Computed values

According to r²SCAN, CoPd7 (I4/mmm) has a volume per atom of 14.6 Å3/atom.
At the r²SCAN+rVV10 level, NaBiS2 (P2/c) shows a modulus of rigidity of 31 GPa and a Young's modulus (Y) of 77 GPa.
At the r²SCAN level, Ti2(CN2)N2 (I4/mmm) shows a net magnetic moment μ of 0.00 μB/atom.
According to r²SCAN, a neutral Mg monovacancy in MgPt2Cu (P4/mmm) (Mg-rich growth conditions) has a formation enthalpy of 3.27 eV.
According to r²SCAN, LaPt12 (100) (I4/mmm) has a surface energy σ of 1.56 J m-2.
At the HSE level, Zn10Pt3O16 (Pmmm) shows a formation enthalpy of -1.14 eV/atom.
At the RPBE level, NaLa3Tl4 (110) (Im-3m) (remark: on the LaTl side of (110), next to La and Na) shows a RPBE dissociative adsorption energy of N2 (adjacent fragments) of -2.38 eV.
At the HSE level, ZnTaSbO6 (P42nm) shows a calculated energy band gap of 4.37 eV.
According to r²SCAN, ScZr3O4 (Pm-3m) has a formation enthalpy of -2.61 eV/atom.
According to HSE06 without spin-orbit coupling, at 300 K, Ca2BiI (R-3m) (carriers: holes) has a valence-band DOS mass m_d* (HSE06 without SOC) of 1.50 m₀.
At the r²SCAN+rVV10 level, CsCu6 (P-3m1) shows a net magnetic moment μ of 0.00 μB/atom.
According to r²SCAN+rVV10, Th13O14Te12 (P4/nmm) has a bulk modulus B_0 of 78 GPa.